Computed values

| crystal | symmetry | theory | average distance from the Sn site to its 9 nearest neighbors [Å] |
|---|---|---|---|
| monoclinic Cu4Sn2Te5S | #8 | r2SCAN meta-GGA | 3.095 |